- 4H-carborundum (P63mc, hexagonal), Ni in an interstitial position, 4H polytype, charge +2, spin 1, about C3v symmetry, nucleus: Si with 4 C at 1.87 to 1.91 Å, 3.97 Å from the atom with the most spin, mean of 3 alike: PBEsol on HSE06 geometries N↑ − N↓ in the atom's Voronoi cell 0.027 electrons
- polar orthorhombic (Pca21) Hf0.5Zr0.5O2 with Ge on 3.12% of the cation sites and Ti on 3.12% of the cation sites, stress-free, one quasi-random Hf15Zr15GeTiO64 cell: r2SCAN+rVV10 density ρ 8.078 g/cc, effective polar-mode frequency 295 cm⁻¹
- bare TiN(100) surface versus an amorphous SiO2 surface with 4.1 OH per nm², initial uptake of bis(tert-butylimido)bis(dimethylamido)molybdenum after the inhibitor trimethoxy(propyl)silane (100 Pa; a full layer wherever it stays), precursor at 10 Pa: transition-state theory on optB88-vdW//r2SCAN+rVV10 (no better than guessing on published processes) (remark: r2SCAN+rVV10 missed its lab check on sticking probabilities; first steps on ideal surfaces, not a film's selectivity; one patch of a glass that a learned potential made; the slab has a lower form; this approach missed its lab check on selectivity; uptake on SiO2 may be too high; uptake on TiN(100) may be too high) decades of uptake selectivity, TiN(100) over SiO2, at 250 °C 49.7, decades of uptake selectivity, TiN(100) over SiO2, at 350 °C 43.6
- gas-phase reaction SiH2(NHtBu)2 + H2O → SiH(NHtBu)2(OH) + H2: transition-state theory on CCSD(T)//PBE0-D3(BJ) (remark: not checked against measurements; the barrier from the reactants' complex may be much higher) log10 of the reaction frequency per molecule (s⁻¹) in 100 Pa of co-reactant at 200 °C -12.4, log10 of the reaction frequency per molecule (s⁻¹) in 100 Pa of co-reactant at 300 °C -9.9, log10 of the reaction frequency per molecule (s⁻¹) in 100 Pa of co-reactant at 400 °C -8.2
- SiH3Cl(ads) → SiH3(ads) + Cl(ads) on Si-terminated TaSi2(10-12): RPBE//rev-vdW-DF2 (remark: not checked against measurements) surface reaction energy ΔE, each adsorbate in its own cell -0.40 eV
- the gas-phase dissociative electron attachment e⁻ + PHF → PH⁻ + F: B2GP-PLYP-D3(BJ)//ωB97X-D3(BJ) (remark: not checked against measurements) thermodynamic threshold energy at 0 K 3.74 eV
- gaseous CrMe, name: methylchromium: binary-encounter-Bethe (BEB) theory on Hartree-Fock orbitals with an ωB97M-V threshold (remark: not checked against measurements; Hartree-Fock's electronic state may differ from DFT's) electron-impact ionization rate constant (Maxwellian EEDF, T_e = 2 eV) 6.4e-16 m³/s, electron-impact ionization rate constant (Maxwellian EEDF, T_e = 3 eV) 3.3e-15 m³/s, electron-impact ionization rate constant (Maxwellian EEDF, T_e = 5 eV) 1.5e-14 m³/s, electron-impact ionization rate constant (Maxwellian EEDF, T_e = 10 eV) 6.1e-14 m³/s
- a-SiO2 with an OH site density of 4.1 sites/nm², MoO2Cl2 adsorbed on a full inhibitor layer of acetic acid (bound by AcOH + OH* → C2H3O2* + H2O; 3.4 per nm²), less one molecule per cell,, 1.45 nm² cell: r2SCAN+rVV10 (remark: one patch of a glass that a learned potential made; the slab has a lower form) shortest Mo–O distance between the molecule and the surface (Mo in the molecule, O in the surface) 2.43 Å, z(Mo, precursor) − z(top heavy atom, undisturbed layer) -1.4 Å, sum of the Bader net atomic charges over the adsorbed molecule -0.03 e
- amorphous Si3N4 (NH2: 4.3 nm⁻², NH: 4.3 nm⁻²), C atom (in C2F3O2; bonded to 3 F and C) of reacted CF3COOH (split into C2F3O2 (on Si) and H (on N)), coverage 0.86 per nm²: r2SCAN ΔSCF on r2SCAN+rVV10 geometries (remark: its lab check passed, but had no case like this; one small patch, and a learned potential made the glass; the surface is metastable, as it has a lower form; other products may be lower; less sure, as electrons probably drifted into a level that the hole pulls down) C 1s core-level binding energy (CLBE, from the surface's pre-adsorption vacuum level, aligned to one measured peak) 297.18 eV
- bare tungsten(110), reaction HfCp(NMe2)3 → C11H22HfN3* + H* (by C-H scission; HfCp(NMe2)3 = (cyclopentadienyl)tris(dimethylamido)hafnium) at a full inhibitor layer of benzenethiol (bound by PhSH → C6H5* + S* + ½ H2; 2.0 per nm²), less one molecule per cell,, 1.48 nm² cell, gas at 10 Pa: transition-state theory on rev-vdW-DF2//r2SCAN+rVV10 (remark: not checked against measurements; assumes that the H is carried off; with estimated vibrations) log10 of the net rate per site in s⁻¹ at 150 °C, for this reaction in the absence of competing ones 3.5, log10 of the net rate per site in s⁻¹ at 250 °C, for this reaction in the absence of competing ones 1.6, log10 of the net rate per site in s⁻¹ at 350 °C, for this reaction in the absence of competing ones 0.2
- zinc-blende GaP (F-43m), vacancy of Ga, charge -2, spin 1/2, about C3v symmetry, nucleus: P with 3 Ga at 2.35 to 2.36 Å, with the most spin: PBEsol on HSE06 geometries N↑ − N↓ in the atom's Voronoi cell 0.456 electrons
- gaseous PCl2(OEt), name: dichloro(ethoxy)phosphine: ωB97M-V//ωB97X-D3(BJ) (remark: not checked against measurements) vertical ionization potential 10.10 eV, adiabatic ionization potential 9.23 eV, electron affinity E(optimized neutral) − E(optimized anion) 0.78 eV, vertical detachment energy of the anion 3.07 eV